Simulation summary

With GGA-PBEsol, we obtain for tetragonal HfZrGe2O8 (No. 82) (-4.5% uniaxial strain along [001], other dimensions held) an energy relative to the unstrained cell of 25.23 meV/atom and a uniaxial stress, positive in tension of -18.10 GPa. With GGA-PBEsol, we obtain for rhombohedral Sr4HgCdGe2 (No. 166) (-1% biaxial strain in the (11-20) plane) an energy relative to the unstrained cell of 1.595 meV/atom and a mean in-plane stress, positive in tension of -0.860 GPa.